tetragonal La-Zn-Ga compound La₂Zn₇Ga (space group P-4m2, tetragonal) by r2SCAN => plasma frequency 4.41 eV, √⟨v_F²⟩ 5.09 ×10⁵ m/s, resistivity–mean free path product (ρλ) 14.0 ×10⁻¹⁶ Ω m², lowest plasma frequency ωp 3.44 eV, maximum plasma frequency 4.82 eV, resistivity × MFP along the best axis 12.0 ×10⁻¹⁶ Ω m²
tetragonal CaSnS₂F (space group P4/nmm, tetragonal) by r2SCAN+rVV10 => plasma frequency 4.17 eV, √⟨v_F²⟩ 10.2 ×10⁵ m/s, resistivity–mean free path product (ρλ) 29.0 ×10⁻¹⁶ Ω m², lowest plasma frequency ωp 0.12 eV, maximum plasma frequency 5.11 eV, resistivity × MFP along the best axis 19.3 ×10⁻¹⁶ Ω m²
orthorhombic Ca-Pt-In compound CaPt₂In₅ (space group Immm, orthorhombic) by r2SCAN => plasma frequency 4.65 eV, √⟨v_F²⟩ 8.23 ×10⁵ m/s, resistivity–mean free path product (ρλ) 19.8 ×10⁻¹⁶ Ω m², lowest plasma frequency ωp 4.35 eV, maximum plasma frequency 5.19 eV, resistivity × MFP along the best axis 15.3 ×10⁻¹⁶ Ω m²
tetragonal Hf-Mn-Ir compound Hf₅Mn₄Ir (space group P4/mmm, tetragonal) by r2SCAN => plasma frequency 2.68 eV, √⟨v_F²⟩ 2.51 ×10⁵ m/s, resistivity–mean free path product (ρλ) 18.7 ×10⁻¹⁶ Ω m², lowest plasma frequency ωp 1.17 eV, maximum plasma frequency 3.17 eV, resistivity × MFP along the best axis 13.4 ×10⁻¹⁶ Ω m²